We ran HSE06 ΔSCF on r2SCAN+rVV10 geometries on a Cl atom (bonded to Mo, and to Zr of the surface; Cl-Mo 2.70 Å, Cl-surface Zr 2.56 Å) of intact adsorbed MoOCl4 on bare m-ZrO2(-111) surface (adsorbate coverage of 0.75 per nm²) (remark: not checked against measurements; partly dissociated, with a bond stretched by over 18%) and found that its E_B(Cl 2p3/2) − E_B(Cl 2p3/2, Cl bonded to Mo in MoOCl4 gas) is -2.54 eV.
When a primary As recoil in cubic aluminum arsenide (AlAs) in F-43m, No. 216 (struck atom bonded to 4 Al, 32.6 eV transferred, single event, 144 atoms per cell, 0 K, initial momentum ~3° off [110] and 33° off the direction to a bonded atom, As lying 4.0 Å downrange at a lateral offset of 0.2 Å) is calculated with DFT (r2SCAN) (remark: not checked against measurements), the excess potential energy ΔE_pot over the pristine lattice at the trajectory's highest-energy snapshot is 24.91 eV.
When a Zr atom (bonded to 4 Cl, and to N and 2 Ta of the surface) of intact adsorbed ZrCl4 on adsorbate-free cubic-phase TaN(100) with structural distortion (adsorbate coverage of 0.65 per nm²) is calculated with r2SCAN+rVV10 (remark: the thin slab distorts; the surface is metastable, as it has a lower form), the d_min(Zr–Cl) is 2.51 Å, the maximum Zr–Cl bond length is 2.56 Å, the adsorbate–surface Zr–N bond length is 2.17 Å, the smallest r(Zr–Ta) to a substrate atom is 2.90 Å, the length of the longest bond from zirconium to surface tantalum is 2.91 Å and the height above the topmost non-hydrogen atom of the adsorbate-free surface is 1.6 Å.
We ran PBE0-D3(BJ)/SMD//B3LYP-D4 with no outer waters and a literature proton hydration energy on the one-electron reduction of aqueous [TiCl4(H2O)2] to [TiCl4(H2O)2]⁻ (remark: the same calculation in ωB97M-V/SMD missed its lab check; the method's mean absolute error on like measurements is 0.38 V) and found that its standard redox potential (vs. SHE) is 0.32 V.
We ran hybrid DFT (HSE06) on the complex formed by a C-for-O substitution and a Sc-for-Hf substitution (C(O)–Sc(Hf)) in monoclinic hafnium oxide in P21/c, No. 14 (charge +1, spin 1, on the O site with 3 Hf at a mean 2.08 Å, about C1 symmetry, nucleus: O with 3 Hf at 2.05 to 2.12 Å, 2.74 Å from the atom with the most spin) (remark: the ground state is unsure) and found that its isotropic ¹⁷O HFCC is -7.82 MHz, its axial component of the ¹⁷O hyperfine tensor, (A∥ − A_iso)/2 is -3.88 MHz, its local spin population from Voronoi analysis is 0.050 electrons, its s-orbital spin population in the atom's PAW sphere is 0.002 electrons and its p-orbital spin population in the atom's PAW sphere is 0.036 electrons.
When a Ni-for-Hf substitution (Ni(Hf)) in hafnon (hafnium silicate) (charge -1, spin 3/2, about Cs symmetry, nucleus: Hf with 8 O at 2.10 to 2.29 Å, 3.5 Å from the atom with the most spin, mean of 2 alike) is calculated with r2SCAN on HSE06 geometries (remark: hardly checked against measurements for such a metal; the isotropic part lacks core polarization), the ¹⁷⁷Hf isotropic hyperfine parameter a_iso is -2.75 MHz and the axial part (A∥ − A_iso)/2 of the ¹⁷⁷Hf hyperfine tensor is 0.14 MHz.
We ran optB88-vdW//rev-vdW-DF2 on the dissociation of adsorbed PtF into adsorbed Pt and F on Pt(111) (remark: the same calculation in rev-vdW-DF2 missed its lab check) and found that its E_TS − E_IS, with the adsorbed reactant as initial state is 1.08 eV.
When the recoil ejection of SiCl from the surface of SiO2(0001) (α-quartz) slab with a bare, siloxane-closed surface and 0.7 HCl per nm² added (entire SiCl fragment knocked perpendicularly away from the surface, initially held by 3 Si–O bonds with its Si atom 1.94 Å lower than the highest atom, lateral cell area 1.44 nm², 0 K) is calculated with DFT (r2SCAN) (remark: not checked against measurements), the E_removal (neutral SiCl to infinite separation, unrelaxed) is 15.63 eV.
We ran r2SCAN + transition-state theory with a kT/h prefactor on an O vacancy near the interface of amorphous La2O3 on amorphous HfO2 (0.5 Å into the amorphous HfO2 from interface 1, total charge +1, reaction: H in the O vacancy → the vacancy + H on a nearby anion) (remark: one path at one site in one model; not checked against measurements) and found that its log10 k_f (k_f in s⁻¹, ZPE-corrected) at 125 °C is -22.8 and its log10 k_f (k_f in s⁻¹, ZPE-corrected) at 400 °C is -8.0.
When interstitial Cl near the a-HfO2/a-In3GaZn2O8 interface (d = 0.3 Å into a-In3GaZn2O8 (interface 2), coordination 1 O + 1 Zn for charge +1 and 2 Hf + 1 Zn for charge -1) is calculated with hybrid DFT (HSE06) (remark: one site in one model; shallow levels aren't counted; includes a wider rearrangement of the stack; the defect moves or rebonds away from this site), the stable charge state at the a-In3GaZn2O8 VBM is 1 e and the q at E_F = E_CBM of amorphous In3GaZn2O8 is -1 e.
When iridium (100) surface, bare before adsorption, with 6.8 × 10¹⁴ I atoms/cm² adsorbed (1.18 nm² supercell) is calculated with r2SCAN+rVV10 (remark: from a provisional projection), the initial-state average ICOHP of the back bonds to Ir left unbroken, for surface Ir that gains 1 added I neighbours is -1.62 eV and the bond-averaged ICOHP for intact back bonds from surface Ir with 1 added I to neighboring Ir, after modification is -1.56 eV.
When Er on C's site in Si2CN4 in Aea2 (with chemical potentials relative to the elements of -5.01 eV for Er and 0 eV for C) is calculated with r2SCAN with HSE06 band edges (remark: the host itself is unstable; the chemical potentials are unsure; not converged with the cell's size; an unsure finite-size correction; the guest's 4f shell is frozen; not checked against measurements), the E_f(q = +3, E_F = E_VBM) is 1.23 eV, the E_f(q = -4, E_F = E_VBM) is 23.70 eV and the E_f(q = -5, E_F = E_VBM) is 30.06 eV.